Calculated properties

[r2SCAN+rVV10] HgV2O6 (C2/m, #12): theoretical density = 6.11 g/cm3, energy above the convex hull of competing phases = 6 meV per atom, cohesive energy of the solid = 5.17 eV atom⁻¹
[r2SCAN] Pd6Cu4Au6B (Im-3m): theoretical density = 13.73 g/cm3, energy above the convex hull of competing phases = 2 meV per atom, cohesive energy of the solid = 4.09 eV atom⁻¹, DOS at the Fermi level = 0.34 per eV per atom
[r2SCAN] K3IrO5 (P1, #1), spin-unpolarized: theoretical density = 4.11 g/cm3, cohesive energy of the solid = 3.91 eV atom⁻¹, DOS at the Fermi level = 1.333 per eV per atom
[r2SCAN] gupeiite (Fe3Si): theoretical density = 7.31 g/cm3, energy above the convex hull of competing phases = 15 meV per atom, cohesive energy of the solid = 4.87 eV atom⁻¹, DOS at the Fermi level = 0.69 per eV per atom; vs expt.: density = 7.23 g/cm³ (cubic)
[r2SCAN] Ag5CrF8 (P21/c, #14): theoretical density = 6.11 g/cm3, energy above the convex hull of competing phases = 19 meV per atom, cohesive energy of the solid = 3.50 eV atom⁻¹
[r2SCAN] La15TcO15Se4S8F (Pm, #6): theoretical density = 5.58 g/cm3, energy above the convex hull of competing phases = 106 meV per atom, cohesive energy of the solid = 6.22 eV atom⁻¹
[r2SCAN] LaYPd6 (P4/mmm, #123): theoretical density = 10.08 g/cm3, energy above the convex hull of competing phases = -1 meV per atom, cohesive energy of the solid = 4.93 eV atom⁻¹, DOS at the Fermi level = 0.25 per eV per atom
[r2SCAN+rVV10] BaSr4O5 (I4/m, #87): theoretical density = 5.30 g/cm3, energy above the convex hull of competing phases = 20 meV per atom, cohesive energy of the solid = 5.40 eV atom⁻¹
[r2SCAN+rVV10] Li3AlP2 (Cmce): theoretical density = 1.88 g/cm3, energy above the convex hull of competing phases = -82 meV per atom, cohesive energy of the solid = 3.47 eV atom⁻¹; vs expt.: Li3AlP2 (orthorhombic): density = 1.866 g/cm³ (calculated from X-ray cell)
[r2SCAN+rVV10] Cd2Pd(BF4)2F6 (P-3): theoretical density = 4.51 g/cm3, energy above the convex hull of competing phases = 18 meV per atom, cohesive energy of the solid = 4.15 eV atom⁻¹
[r2SCAN+U] Mo2O3 (Pbca, #61): theoretical density = 6.73 g/cm3, energy above the convex hull of competing phases = 11 meV per atom
[r2SCAN] Hf5InSb3 (P63/mcm): theoretical density = 11.89 g/cm3, energy above the convex hull of competing phases = 39 meV per atom, cohesive energy of the solid = 5.14 eV atom⁻¹, DOS at the Fermi level = 0.35 per eV per atom